We ran MACE-MPA-0+D3(BJ) (machine-learned potential) on Hg$_6$S$_2$SeTe$_3$ (Cm, no. 8) (+2% (001) biaxial strain, out-of-plane dimension fixed) and found that its elastic strain energy is 6.802 meV atom⁻¹ and its average in-plane stress (tensile positive) is 1.686 GPa. When YGe$_2$TaO$_6$ (Fm$\bar{3}$m, no. 225) is calculated with DFT (PBEsol), the mean atomic volume is 14.0 Å3/atom.